Computed values

r²SCAN predicts that magnesium indium aluminum sulfide (MgInAlS4) (space group #82) has an electron effective mass of 0.32 m_0.